DFT results

1. intermetallic SmPd2Al3 (#191): r2SCAN K0 121 GPa